DFT results

At the rev-vdW-DF2 on r2SCAN+rVV10 geometries level, one Ne atom in reduced-density amorphous SiO2 (remark: not checked against measurements; the glass is a bond-switching model) shows an E_sol (most stable site, vs. free gas, < 0 if bound, median of 5 cells) of -0.09 eV. At the r2SCAN meta-GGA level, C impurity at the coincidence interface of (111)-oriented Cu and (0001)-oriented Ru (most stable interstitial site, one solute atom per 0.72 nm², matched at 13:12 surface cells, rotated by 16.1°, Ru strained by -2.7% and -2.7%) (remark: not checked against measurements; an idealized interface, with no sites tried inside the Ru) shows a solute trapping energy relative to an interstitial site in bulk Cu, negative if trapped of -2.00 eV. According to PBEsol ΔSCF on r2SCAN+rVV10 geometries, a Si atom (in SiH2; bonded to 2 H, and to 2 O of the surface) of reacted SiH2I2 (split into SiH2 (on O) and 2 × I (on Mo)) on p(2×1)-O/Mo(110) (0.5 ML, threefold hollow) (coverage 0.89 per nm²) (remark: not checked against measurements; other products may be lower) has a work-function-corrected Si 2p3/2 BE shift (adsorbate-free surface Φ added) relative to Si coordinated by 2 H and 2 I in gas-phase SiH2I2 of -1.08 eV. At the r2SCAN meta-GGA level, the MnP-type NiSi(010) / 7 atomic planes of N-terminated rock-salt TiN(111) / bcc Mo(110) junction (listed from the bottom up, matched at 5:19:20 surface cells, strained by up to 3%, close-packed rows parallel) (remark: an idealized interface; a lower structure may exist) shows a net Bader charge per unit area of the lower NiSi of 10.1 e/nm², a net Bader charge per unit area of the TiN of -20.2 e/nm² and an areal Bader charge density of the top Mo of 10.1 e/nm². According to transition-state theory on r2SCAN+rVV10, the reaction [C4H9S]* + CoCp2 → C5H5* + [C4H9S]Co(C5H5) (CoCp2 = bis(cyclopentadienyl)cobalt) at a full inhibitor layer of butanethiol (bound by BuSH → C4H9S* + ½ H2; 6.1 per nm²) on pristine Cu(111) (1.48 nm² cell, gas at 10 Pa) (remark: not checked against measurements; an inhibitor lifts off the surface, over an unknown barrier; from a constrained structure, not a true saddle; the final products' energy is unknown; with estimated vibrations) has a base-10 logarithm of the per-site net rate in s⁻¹ at 150 °C, assuming no competing reactions of -54.0, a base-10 logarithm of the per-site net rate in s⁻¹ at 250 °C, assuming no competing reactions of -44.0 and a base-10 logarithm of the per-site net rate in s⁻¹ at 350 °C, assuming no competing reactions of -37.1. At the transition-state theory on r2SCAN+rVV10 level, the reaction SiMe3(NHSiMe3) → C6H18NSi2* + H* (by C-H scission, with the H going to the surface's N; SiMe3(NHSiMe3) = hexamethyldisilazane) on bare TiN(100) slab (1.16 nm² cell, gas at 10 Pa) (remark: this method missed its lab check on sticking probabilities; the product can fall back, so it assumes a further step that takes 1 s; with estimated vibrations) shows a base-10 logarithm of the per-site net rate in s⁻¹ at 150 °C, assuming no competing reactions of -11.6, a base-10 logarithm of the per-site net rate in s⁻¹ at 250 °C, assuming no competing reactions of -12.0, a base-10 logarithm of the per-site net rate in s⁻¹ at 350 °C, assuming no competing reactions of -12.3 and a base-10 logarithm of the per-site net rate in s⁻¹ at 450 °C, assuming no competing reactions of -12.4. At the PBE0-D3(BJ)/SMD//B3LYP-D4 level, the Si(OH)3-NHSiH3 + N(CH3)4⁺/OH⁻ reaction in water (Si–N cleavage, silicon nitride cluster model) (3 further explicit waters, etchant at 1 mol/L, its parts already together, associative path) (remark: this method missed its lab check) shows a Gibbs free energy of the reactant complex relative to the separated reactants at 25 °C of -23.2 kJ/mol, a Gibbs free energy of the first transition state (Si-O bond formation) relative to the separated reactants at 25 °C of 34.6 kJ/mol, a free-energy difference at 25 °C (first intermediate, an adduct, minus separated reactants) of 5.5 kJ/mol, a relative free energy of the second transition structure (H transfer) at 25 °C, with the sum of the isolated reactants set to zero of 39.0 kJ/mol, a free energy of intermediate 2 (an adduct) with respect to the isolated reactants at 25 °C of 31.7 kJ/mol and a relative Gibbs energy of the post-reaction complex (25 °C, separated reactants as zero) of -43.9 kJ/mol. At the LAK ΔSCF on r2SCAN geometries level, an amorphous multicomponent oxide with In, Ga and Zn cations in a mole ratio of 2:2:1 (defect-free) (remark: such values missed their lab check; a learned potential made the glass) shows a change in the mean binding-energy difference O 1s less In 3d (relative to crystalline In2O3, highest of 8 quenched samples) of 0.14 eV, a 1σ of Δ⟨E_B(O 1s) − E_B(In 3d)⟩ over 8 quenched samples of 0.06 eV, a change in the mean binding-energy difference O 1s less Zn 2p (relative to crystalline ZnO, mean over 8 quenched samples) of -0.30 eV, a change in the mean binding-energy difference O 1s less Zn 2p (relative to crystalline ZnO, lowest of 8 quenched samples) of -0.50 eV, a change in the mean binding-energy difference O 1s less Zn 2p (relative to crystalline ZnO, highest of 8 quenched samples) of -0.15 eV and a 1σ of Δ⟨E_B(O 1s) − E_B(Zn 2p)⟩ over 8 quenched samples of 0.12 eV. According to LAK on r2SCAN geometries, an H atom (neighbours Zn at 1.68 Å (which has 3 O), Zn at 1.69 Å (3 O); nearest O at 2.56 and 2.65 Å) at interstitial H (charge -1; as H on metal; nearest metals Zn at 1.7 Å, Zn at 1.7 Å, In at 2.5 Å, Ga at 3.0 Å and Zn at 3.2 Å) in amorphous multicomponent oxide with In, Ga and Zn cations in a mole ratio of 2:1:1 (remark: such values missed their lab check, which had only other elements; a learned potential made the glass; usually not the lowest form at this charge) has a ²H NMR quadrupolar coupling parameter C_Q of 0.074 MHz and a quadrupolar asymmetry parameter η_Q of 0.27. At the HSE06 on r2SCAN geometries level, an O atom (bonded to 2 In and 1 Ga at 1.79 to 2.18 Å) in non-crystalline InGaZnO4 (defect-free, quenched sample 7) (remark: such values missed their lab check; a learned potential made the glass) shows a ¹⁷O quadrupole coupling C_Q (eQV_zz/h) of 3.79 MHz. At the r2SCAN meta-GGA level, polar orthorhombic (Pca21) ZrO2 with Ce on 12.5% of the cation sites, with the dopants filling adjacent cation planes in turn, normal to the polar phase's b axis (stress-free, Zr28Ce4O64 cell, uniform polarization reversal with the polar and spacer layers swapping roles) (remark: the same calculation in r2SCAN+rVV10 missed its lab check; real films switch at far lower fields) shows an intrinsic E_c from the steepest slope of the path (forward) of 6.1 MV/cm and a theoretical intrinsic coercivity from the steepest slope of the polarization-reversal path, backward of 6.1 MV/cm. According to r2SCAN-D4/SMD//B3LYP-D4, Si–O bond cleavage by H2SO4 in the low-k organosilicate cluster model Si(CH3)3-OSiH3 in aqueous solution (3 further explicit waters, etchant at 1 mol/L, its parts already together, direct path with no adduct) (remark: this method missed its lab check) has a Gibbs free energy of the reactant complex relative to the separated reactants at 25 °C of 23.5 kJ/mol, a transition-state free energy relative to infinitely separated reactants at 25 °C (new Si–O bond forms as old Si–O bond breaks, with 2 H transfers) of 100.4 kJ/mol and a relative Gibbs energy of the post-reaction complex (25 °C, separated reactants as zero) of 26.3 kJ/mol. At the ωB97M-V//r2SCAN+rVV10 level, the reaction O-H* + HfCl4 → O-HfCl3* + HCl on surface-hydroxylated (-111)-oriented monoclinic HfO2 carrying 2.3 terminally bound and 2.3 bridged OH per nm² (1.31 nm² cell) (remark: not checked against measurements) shows a ΔE_r for forming the adsorbed products from the non-interacting reactants of -2.59 eV, an E(separated products) − E(separated reactants) of -1.88 eV and a ΔE_des (gaseous product) of 0.70 eV. At the optB88-vdW//rev-vdW-DF2 level, C2H2* dissociation to CHC* + H* at the (111) surface of platinum (remark: the same calculation in rev-vdW-DF2 missed its lab check) shows an activation energy (E_a) relative to the adsorbed reactant state of 1.39 eV and an energy of the activated complex relative to the reactant in the gas phase of -1.15 eV. According to r2SCAN+rVV10, polar orthorhombic (Pca21) ZrO2 with Zn on 3.12% of the cation sites and compensating vacancies on 1.56% of the O sites ((001) film at -2% biaxial strain, one quasi-random Zr31ZnO63 cell, single domain, axis 1 the long one and 3 along the polarization as counted from fluorite) (remark: not checked against measurements) has an e31 of -0.89 C/m², an e32 of -2.30 C/m², an e15 of -0.06 C/m² and an e24 of 0.82 C/m². At the ωB97M-V//ωB97X-D3(BJ) level, gaseous Ga(NCO)2 (name: bis(isocyanato)gallium) shows an E(cation, optimized) − E(cation, neutral geometry) of -1.17 eV and a change in anion energy upon geometry optimization from the neutral structure of -0.72 eV. At the a collision-limit estimate on PBE0-D3(BJ) with Lindemann falloff level, the gas-phase reaction CH3CH(CH3)NCH2 → CH3CHNCH2 + CH3 (remark: not checked against measurements) shows a lg(k_upper / s⁻¹) at 300 °C, 100 Pa of N2 of -7.7. According to ωB97M-V/C-PCM//B3LYP-D4 with no outer waters and a literature proton hydration energy, the ionization of C4H3O4⁻ to its conjugate base C4H2O4²⁻ and H⁺ in aqueous solution (ligand, in any protonation state: maleate) (remark: the same calculation in ωB97M-V/SMD missed its lab check) has a dissociation constant (pKa, 25 °C) of 10.2. At the PBEsol on r2SCAN geometries level, an La atom inserted into amorphous Ta2O5 (charge +3, mean over cells) (remark: not checked against measurements; a learned potential made the glass; a lower path may be missing) shows a ΔE‡ for 10 Å migration from the lowest-energy site of 3.12 eV. At the HSE06 on r2SCAN+rVV10 geometries level, Ruddlesden-Popper Ca4Hf3O10 (stress-free) (remark: not checked against measurements; the Ruddlesden-Popper cell can't hold tilts that may lower it) shows an energy relative to 3 perovskite CaHfO3 + 1 rock-salt CaO of 228.0 meV per formula unit. At the LDA on r2SCAN+rVV10 geometries level, a proton bound to O at the 180° domain wall on (010) in polar orthorhombic (Pca21) Hf0.5Zr0.5O2 (with the tetragonal pattern reversed and the polar layers in register, which is locally Pbca, cations ordered in planes that alternate along c, charge +1, defect at (0.25, 0.75, 0.25) of the non-polar parent's cell, 3-fold O site, one defect per 53 Å² of wall, wall moving with oxygen crossing the cation plane) (remark: not checked against measurements; uncorrected for its images' field, which can attract the wall) shows an activation energy for the domain wall to step through the defect (easier direction) of 0.730 eV, an energy barrier for the domain wall to step through the defect in the harder direction of 0.775 eV, an overall migration barrier of the domain wall past the defect in the easier direction of 0.846 eV and a maximum cumulative energy rise as the domain wall passes the defect, harder direction of 0.863 eV. At the r2SCAN meta-GGA level, an H interstitial near where Al2O3 meets the (0001) face of GaN (0.8 Å into the GaN from interface 2, the N face, (000-1), of GaN against Al2O3, bonded to 1 N at charge +1, bonded to 3 Al at charge -1, Fermi level at the VBM of GaN, against H2 molecules) (remark: one site in one model; its depth differs with its charge; not checked against measurements) shows an E_form(q = -1) of 3.26 eV. According to transition-state theory on rev-vdW-DF2//r2SCAN+rVV10, MoCl5 adsorbed on a full inhibitor layer of pinacolborane (bound by HBpin + H* → BC6H12O2* + H2; 1.7 per nm²), less one molecule per cell, on amorphous Si3N4, surface groups: 4.3 NH2/nm² + 4.3 NH/nm² (1.16 nm² cell) (remark: not checked against measurements; one patch of a glass that a learned potential made; the slab has a lower form; with estimated vibrations) has an Arrhenius activation energy E_a,des for desorption of the intact molecule, T = 400 °C of 1.40 eV, a base-10 logarithm of the rate constant for desorption of the intact molecule in s⁻¹ at 250 °C of 6.3, a base-10 logarithm of the rate constant for desorption of the intact molecule in s⁻¹ at 400 °C of 9.3 and a base-10 logarithm of the rate constant for desorption of the intact molecule in s⁻¹ at 550 °C of 11.2. According to r2SCAN+rVV10, an F atom (bonded to C; one of 6 alike) of intact adsorbed hexafluorobutadiene on clean Si(100)-p(2×2) surface with asymmetric dimers (coverage 0.85 per nm²) has a r(F-C) of 1.36 angstrom and a height z (z = 0 at the top heavy atom of the adsorbate-free surface) of 2.4 angstrom. At the r2SCAN+rVV10 with HSE06 band edges level, interstitial N in 3R-MoS2 (R3m) (remark: a lower state may be missing) shows an acceptor ionization energy (0/-1) of 0.64 eV and an E_CBM - E(0/-1) of 0.79 eV. At the r2SCAN-D4//ωB97X-D3(BJ) level, the gas-phase dissociation EtNH2 → NH2CH2CH2 + H (parent molecule: ethylamine) (remark: not checked against measurements) shows a BDE(0 K) of 4.08 eV. According to detailed balance with unit sticking on optB88-vdW//rev-vdW-DF2, AlCp adsorbed on Al/Rh-terminated RhAl(110) (remark: the same calculation in rev-vdW-DF2 missed its lab check on binding energies) has a log10 of the desorption rate constant in s⁻¹ at 200 °C of -15.2, a log10 of the desorption rate constant in s⁻¹ at 300 °C of -9.7 and a log10 of the desorption rate constant in s⁻¹ at 400 °C of -5.9. According to HSE06-D3(BJ)//r2SCAN+rVV10, the etch reaction GaF3(s) + PMe3(g) → GaF3(PMe3)(g) of GaF3 in its bulk form (R-3c) (remark: only r2SCAN+rVV10 has a lab check's verdict) has an overall reaction energy per atom removed of 0.74 eV. At the r2SCAN+rVV10 level, the band of the N-H stretch of weakly hydrogen-bonded NH bonded to three Al (2 modes per cell) at the reacting site before the step N-H* + HfCl4 → N-HfCl3* + HCl on AlN(10-10) fully covered with Al–NH2 and N–H groups (one adsorbate per top-layer Al or N) (0.9 nm² cell) (remark: rough for a hydrogen-bonded group) shows an anharmonic frequency (Morse estimate) of 3116 cm^-1. According to CCSD(T)//ωB97X-D3(BJ), the gas-phase reaction MoOCl4 + cyclo[OSiH2OSiH2] → MoO(OSiH2OSiH2Cl)Cl3 (second reactant: a molecular model of a siloxane ring of two Si; surface modeled: silica) (remark: not checked against measurements; its basis overbinds saddles with such heavy atoms, so the barrier is probably too low) has an activation enthalpy at 298 K relative to the separated reactants on the singlet surface of -26.1 kJ/mol. At the r2SCAN+rVV10//rev-vdW-DF2 level, the SiCl2CH2CHCH2* → SiClCH2CHCH2* + Cl* step on the Si-terminated PtSi(011) slab (axes b < a < c) (remark: not checked against measurements) shows an energy of reaction with all species adsorbed separately of -0.59 eV. According to r2SCAN+rVV10, a rutile-based superlattice of TiO2 and SnO2 layered parallel to the (110) plane (3 and 1 cation planes in turn, stress-free, space group P1, the ideal rutile cell's axes a ≤ b) (remark: not checked against measurements; the rutile cell can't hold a distortion that may lower it; the cell is polar, so this may be a frozen ferroelectric's response; undoped rutile TiO2 comes out much too soft) has an ionic dipole moment per unit volume from formal charges of 6.0 μC/cm².